r²SCAN-L predicts that Ta2N3 (tantalum nitride) in P-4m2 has a ΔHf of -1.18 eV/atom.
r²SCAN+rVV10 gives AsP14S2 in Pc a ΔHf of 0.00 eV/atom.
DFT (r2SCAN) gives Ca3La2Th4Sb9 in Immm a ΔHf of -1.28 eV/atom.
r²SCAN+rVV10 predicts that Na3VSe4 in Pna21 has a ΔHf of -1.06 eV/atom.